Formula & Symmetry & Theory & G [GPa] & E [GPa] \\
\hline
Sr₂YSbO₆ & P2₁/c & DFT-r2SCAN & 78 & 198 \\